Calculated properties

We ran PBE0-D3(BJ) on gaseous Sn(NEt2)2 and found that its molecular dipole moment is 0.52 D, its energy of the highest occupied molecular orbital is -5.64 eV, its calculated energy difference between the LUMO and the HOMO is 4.21 eV, its vibrational zero-point energy is 727.8 kJ/mol, its S°_298 is 529 J/(mol K) and its harmonic IR peak position of the most intense band is 3122 1/cm.

When a full inhibitor layer of aniline (bound by aniline + OH* → C6H6N* + H2O) on OH-terminated amorphous Al2O3 (7.2 OH nm⁻²) (1.11 nm² cell, 4.5 molecules per nm²) is calculated with optB88-vdW//r2SCAN+rVV10 (remark: r2SCAN+rVV10 missed its lab check on layers' densities and losses; one patch of a glass that a learned potential made; the full layer is unfavourable at 200 °C and 100 Pa; the slab has a lower form), the average reaction energy per molecule is 0.20 eV and the reaction energy for re-adsorption of the most weakly bound molecule is 0.27 eV.

We ran rev-vdW-DF2 on r2SCAN+rVV10 geometries on one Cl2 molecule in non-crystalline SiO2 (at one cell's bottleneck, in a ring of 8 Si and 8 O atoms, centred 2.08 Å from the nearest atom of the undisturbed glass, closest contact Cl to O 2.78 Å) (remark: not checked against measurements; a learned potential made the glass) and found that its E_a for permeation (highest transition state on the easiest route through the glass vs. the free gas) is 1.26 eV and its E_TS − E_min for diffusion (TS: highest point of the easiest path through the glass, min: lowest-energy site) is 1.60 eV.

We ran HSE06 on r2SCAN geometries on an O atom (bonded to 3 Ga; 3.80 Å from the defect) at interstitial H (charge +1; as a hydroxyl; nearest metals Ga at 2.3 Å, Ga at 2.4 Å, Ga at 2.5 Å, Ga at 2.8 Å and Ga at 3.4 Å) in amorphous ternary oxide containing indium and gallium in a mole ratio of 1 to 5 (remark: such values missed their lab check; a learned potential made the glass; includes a lasting rearrangement of the glass) and found that its NQCC C_Q for ¹⁷O is 4.80 MHz.

When a carbon interstitial in B-niobium(V) oxide is calculated with DFT-HSE06 (remark: a lower state may be missing; this method missed its lab check on levels), the emission FWHM at 300 K for hole capture in charge state +3 is 0.74 eV.

We ran transition-state theory on r2SCAN+rVV10 on the reaction [C5H7O2]* + Mo(C6H6)2 → [C5H7O2]Mo(C6H6)* + C6H6 at a full inhibitor layer of acetylacetone (enol) (bound by Hacac → C5H7O2* + ½ H2; 2.7 per nm²) on clean W(110) (1.48 nm² cell, gas at 10 Pa) (remark: not checked against measurements; from a constrained structure, not a true saddle; with estimated vibrations) and found that its E_a(from adsorbed state, 250 °C) in the Arrhenius rate law is 1.99 eV, its log10(A / s⁻¹) for the reaction from the adsorbed state at 250 °C is 11.0 and its log10 of the surface reaction rate constant relative to the adsorbed state, k in s⁻¹, T = 250 °C is -8.1.

When an H atom (neighbours Zn at 1.66 Å (which has 3 O), In at 2.18 Å (5 O); nearest O at 2.35 and 2.47 Å) with the most spin in its sphere at interstitial H (charge 0; as H on metal; nearest metals Zn at 1.7 Å, In at 2.2 Å, Zn at 2.3 Å, Zn at 2.7 Å and In at 3.2 Å) in amorphous ternary oxide containing indium and zinc in a mole ratio of 1 to 2 is calculated with LAK on r2SCAN geometries (remark: a learned potential made the glass; the structure isn't a minimum in HSE06; this form is never the stable one in HSE06), the spin-up minus spin-down s-electron count in the atomic PAW sphere is 0.193 electrons.

When the gas-phase reaction Mo(C6H6)(CO)3 → Mo(CO)3 + C6H6 is calculated with r2SCAN-D4//PBE0-D3(BJ) (remark: not checked against measurements), the enthalpy change for the reaction at 298 K is 243.7 kJ/mol.

When the band of the scissor of SbH2 bonded to Si (one mode per cell) at the reacting site after the step SbH3(g) → SbH2* + H* (at two bonded surface atoms (bare Si and bare Si)) on otherwise H-passivated (110) surface of Si (1.3 nm² cell) is calculated with DFT-PBEsol (remark: not checked against measurements; the product may have lower forms), the infrared intensity per cell for polarization perpendicular to the surface is 3.8 km/mol.

We ran r2SCAN+rVV10 on HCl/a-InGaZnO4 (coverage 6.0 nm⁻², clean starting surface) (1.16 nm² cell) (remark: a rebuilt layer, which a real surface needn't reach; one patch of a glass that a learned potential made) and found that its mean Bader charge on the unmodified surface, lifted Zn bonded to 3 added Cl is 1.28 e, its Bader charge after modification (mean), lifted surface Zn bonded to 3 added Cl is 1.21 e, its d_avg of uncleaved zinc–oxygen back bonds before the surface is modified (surface Zn subsequently raised and coordinated by 3 added Cl) is 1.895 Å and its final mean length of the Zn–O back bonds that survive modification, for surface Zn lifted and bonded to 3 added Cl is 1.960 Å.

When the reaction Al(CH3CH(CH2)CH3)2Cl* → Al(CH3CH(CH2)CH3)Cl* + CH3CH(CH2)CH3* on Al/Co-terminated CoAl(110) is calculated with harmonic transition-state theory on RPBE//rev-vdW-DF2 (remark: no saddle, as the path falls straight to the products), the log10(k_f/s⁻¹) at 200 °C is 12.9, the log10(k_f/s⁻¹) at 300 °C is 12.9, the log10(k_f/s⁻¹) at 400 °C is 12.9, the log10 of the reverse rate coefficient in s⁻¹ per surface site at 300 °C, for unit coverages of the reacting species is 7.7 and the log10 of the reactive uptake coefficient per gas-surface collision at T = 300 °C is -4.1.

We ran HSE06 on r2SCAN geometries on β-Ga2O3:B (C2/m) with [B] = 3.2×10²¹ cm⁻³ (8.33% of the Ga sites) (periodic array of neutral dopants, site beside 4 O, at the undoped r2SCAN lattice, no spin-orbit coupling) (remark: not checked against measurements; other states lie between the host-like edges) and found that its calculated occupied–unoccupied gap of the doped cell on the sampled k-grid is 4.244 eV.

When a free-standing HfO2 slab (parent phase: tetragonal P42/nmc, orientation: (110), cation layers: 6) (indexed on a 3.6 × 3.6 × 5.2 Å cell, bare, held to its symmetry) is calculated with r2SCAN+rVV10 (remark: not checked against measurements; keeps its phase only while its symmetry is held), the ⟨d_M–O⟩ for surface μ_2-O is 2.03 Å, the mean Bader charge q_B of μ_2-O at the surface is -1.27 e, the ⟨d_M–O⟩ for surface μ_4-O is 2.24 Å and the mean Bader charge q_B of μ_4-O at the surface is -1.34 e.

When the reaction Zr-O + H2O → Zr-OH + H-O of one molecule with one Zr-O bond in amorphous ZrO2 (mean over 3 typical bonds) is calculated with r2SCAN on r2SCAN+rVV10 geometries (remark: the same calculation in r2SCAN+rVV10 missed its lab check on reaction energies; a learned potential made the glass; the search is unsure in glasses with a metal; at some sites the attacked bond doesn't fully break), the reaction energy ΔE referenced to the isolated molecule and the bare glass, negative if favorable is 0.43 eV.

When nickel diffusing by the vacancy mechanism in scandium trialuminide in Pm-3m (on Al's site, paired with a vacancy of Al) is calculated with RPBE on r2SCAN geometries (remark: the same calculation in r2SCAN missed its lab check), the extrinsic diffusion activation energy (fixed vacancy concentration) is 1.17 eV.

We ran HSE06+D3(BJ)//r2SCAN+rVV10 on Pt_6 cluster on the clean AlN(10-10) surface (unreacted with the surface) (remark: the same calculation in r2SCAN+rVV10 missed its lab check; a larger cell may hold a lower, longer shape) and found that its energy of the heaped or upright form less the flat-lying form is 0.14 eV.

When polar orthorhombic (Pca21) Hf0.5Zr0.5O2 with Ca on 6.25% of the cation sites and compensating vacancies on 3.12% of the O sites (stress-free, one quasi-random Hf15Zr15Ca2O62 cell, uniform polarization reversal with the polar and spacer layers swapping roles) is calculated with r2SCAN+rVV10, the V‡ per cation site is 33.89 Å³ and the calculated E_gap (at the transition state) is 4.14 eV.

When a substitutional silicon impurity at the germanium site in rutile germania in P4_2/mnm (neutral, 1e20 defects/cm³) is calculated with r2SCAN + T-matrix and Boltzmann transport (remark: this method missed its lab check), the mean inverse phonon lifetime at 1.5 THz from the defect mass difference alone is 0.056 ns⁻¹, the mean inverse phonon lifetime at 2 THz from the defect mass difference alone is 0.17 ns⁻¹, the mean inverse phonon lifetime at 3 THz from the defect mass difference alone is 0.90 ns⁻¹, the mean inverse phonon lifetime at 4 THz from the defect mass difference alone is 3.6 ns⁻¹, the mean inverse phonon lifetime at 6 THz from the defect mass difference alone is 26 ns⁻¹ and the mean inverse phonon lifetime at 8 THz from the defect mass difference alone is 52 ns⁻¹.

We ran RPBE//r2SCAN+rVV10 on the etch step *AlF + *F → AlF2(g) (the Al is an adatom, and takes F from the terrace) on Al(111) with 0.9 F/nm² on the terrace (1.10 nm² cell) (remark: not checked against measurements; the initial surface has a lower form) and found that its ΔE to the adsorbed final state, prior to desorption is -0.67 eV.

We ran DFT-r2SCAN on a hydrogen interstitial in titanium aluminide in P4/mmm (under 1 bar of H2, if no compound forms) (remark: not checked against measurements; run without spin, though r2SCAN would give the crystal moments) and found that its log₁₀ solubility of H (H/host atomic ratio) at 400 °C is -2.7 and its log₁₀ solubility of H (H/host atomic ratio) at 800 °C is -3.0.

When an In atom (neighbours O at 2.08, 2.11, 2.17, 2.21 and 2.25 Å; nearest metal Zn at 3.15 Å; 2.44 Å from the defect) at an O vacancy (charge +2; the missing O was bonded to 3 In and 1 Zn; nearest metals Zn at 2.1 Å, In at 2.4 Å, In at 2.7 Å, In at 2.8 Å and Ga at 3.2 Å) in amorphous indium gallium zinc oxide with an atomic ratio of In:Ga:Zn = 4:1:1 is calculated with HSE06 ΔSCF on r2SCAN geometries (remark: not checked against measurements; a learned potential made the glass; includes a lasting rearrangement of the glass; without the cell's charged background, about 0.2 eV higher per unit of positive charge), the In 3d core-level binding energy shift relative to the In average in the defect-free film is 0.61 eV.

When the gas-phase dissociative ionization e⁻ + MgClI → MgI⁺ + Cl + 2 e⁻ is calculated with B2GP-PLYP-D3(BJ)//ωB97X-D3(BJ) (remark: not checked against measurements), the thermodynamic threshold energy at 0 K is 12.05 eV.

We ran ωB97M-V//ωB97X-D3(BJ) on the gas-phase dissociative electron attachment e⁻ + W(tBu)F5 → W(tBu)F4 + F⁻ (remark: not checked against measurements) and found that its thermodynamic threshold energy at 0 K is 0.81 eV.

When free-standing rs-MgO(110) (bulk space group Fm-3m, thickness of 10 cation layers) (2×2 cell, with 2 HCl taken up on each face per 50 Å² cell) is calculated with r2SCAN+rVV10 (remark: not checked against measurements), the effective CN in cation plane 1, numbered from the surface inward and averaged over both faces is 4.6, the effective CN in cation plane 2, numbered from the surface inward and averaged over both faces is 5.9, the effective CN in cation plane 3, numbered from the surface inward and averaged over both faces is 6.0, the effective CN in cation plane 4, numbered from the surface inward and averaged over both faces is 6.0 and the effective CN in cation plane 5, numbered from the surface inward and averaged over both faces is 6.0.

We ran B2GP-PLYP-D3(BJ)//ωB97X-D3(BJ) on the gas-phase electron-impact dissociative ionization e + SiH3Cl → SiH2Cl⁺ + H + 2e (remark: not checked against measurements) and found that its thermodynamic threshold energy at 0 K is 11.63 eV.

When the etch step (*N)2SiF2 + FNO(g) → (*N)SiF3 + *N(NO) (FNO breaking the Si-N back bond; once the site has reacted with 1 HF; the site also has a dative bond to *NH2) on β-Si3N4(0001) surface with 6.0 NH2 and 6.0 NH groups per nm² (1.50 nm² cell) is calculated with r2SCAN+rVV10 (remark: this method missed its lab check on barriers; a lower path may exist), the energy barrier from the adsorbed state is 0.46 eV, the transition state energy with respect to the separated reactants is -0.02 eV, the E_a,rev is 0.81 eV and the max_(i<j) (E_j − E_i) along the reaction path is 0.46 eV.

When the reaction O-H* + SiH3(NiPr2) → O-SiH3* + HNiPr2 (first ligand exchange) on Ge(100)-(2×1) with one OH and one H per dimer, all OH on the same side of the dimer row (1.28 nm² cell) is calculated with RPBE//r2SCAN+rVV10 (remark: not checked against measurements), the E_ads before reaction (negative = bound) is 0.43 eV, the reaction energy from separated reactants to separated products is -0.60 eV and the reaction energy from separated reactants to separated products, best site found is -0.51 eV.

When the (41-53) twin interface in hcp Ru is calculated with PBEsol + Landauer transport (remark: the same calculation in r2SCAN missed its lab check), the specific resistance is 0.655 fΩ m², the mean electron reflection probability is 50.4 % and the Landauer–Büttiker conductance per unit area is 0.7697 ×10¹⁵ S/m².

When the Si vacancy on Si-terminated C49 ZrSi2(130) (ideal cut, lowest-energy termination) is calculated with RPBE + transition-state theory with r2SCAN vibrations (remark: the same calculation in r2SCAN missed its lab check on pure metals' adatoms; a lower path may exist; this ideal face wouldn't be stable in equilibrium), the log10[D_d (cm²/s)] across [001] at T = 300 °C is -17.0.

When adsorbed MoOF3 on Mo(321) is calculated with r2SCAN+rVV10//rev-vdW-DF2 (remark: the same calculation in rev-vdW-DF2 missed its lab check), the adsorption energy ΔE_ads (exothermic negative) is -5.85 eV and the formation energy referenced to solid Mo and gas-phase HF, H2O and H2 is -5.83 eV.

When nitrogen substituting for selenium in a free-standing black-phosphorus-like puckered GeSe monolayer is calculated with rev-vdW-DF2 (remark: a carrier spreads over the cell; a lower bound, as the guest's own compounds aren't counted; not checked against measurements), the defect formation energy in the neutral charge state, Ge-rich limit, N2 gas as the N reservoir is 1.35 eV and the defect formation energy in the neutral charge state, Se-rich limit, N2 gas as the N reservoir is 1.64 eV.

When a Zn atom (bonded to 3 O and 1 H; to 4 O without the defect; 1.80 Å from the defect) at interstitial H (charge -1; as H on metal; nearest metals Ga at 1.6 Å, Zn at 1.8 Å, Ga at 2.9 Å, Ga at 3.2 Å and Zn at 3.2 Å) in amorphous ternary oxide containing gallium and zinc in a mole ratio of 2 to 1 is calculated with DFT-r2SCAN (remark: such values missed their lab check; a learned potential made the glass; usually not the lowest form at this charge; includes a lasting rearrangement of the glass; the sign means little, as η is near 1), the ⁶⁷Zn quadrupolar coupling constant C_Q is -24.1 MHz and the quadrupole asymmetry parameter η is 0.99.